Calculated properties

| Formula | Space group | System | Theory | Result |
|---|---|---|---|---|
| Cd$_{3}$PbSSe$_{3}$ | P3m1, No. 156 | - | r2SCAN | hole mass (harmonic mean over directions) 0.801 m_e |
| Ga$_{2}$Rh | Fm$\bar{3}$m, No. 225 | with the lattice vectors of RhSn$_{2}$ | r2SCAN | elastic constant C44 19.93 GPa; longitudinal speed of sound in a polycrystal 2.582 km/s; transverse speed of sound in a polycrystal 1.647 km/s; elastic Debye temperature 194.3 K |